Computed values

Within DFT-PBEsol, a (1 0 0) slab of ordered Zr0.5Ti0.5O2 in Pmma (d_slab = 5.8 Å) is found to have a mean distance to the nearest neighbour of 1.917 Å, a distance between the film's outermost nuclei of 4.974 Å and a shortest distance between two atoms of 1.793 Å.